Simulation summary

With r2SCAN+rVV10, we obtain for a rearranged form of bare monoclinic ZrO2(001), after adsorbing 5.6 HF per nm² (1.07 nm² cell) (remark: a rebuilt layer, which a real surface needn't reach; from a provisional projection) a ⟨ICOHP⟩ of intact O–Zr back bonds, before modification, surface O sites taking up 1 added H of -6.71 eV and an avg. ICOHP (O–Zr back bonds, intact), after modification, surface O bound to 1 added H of -3.89 eV.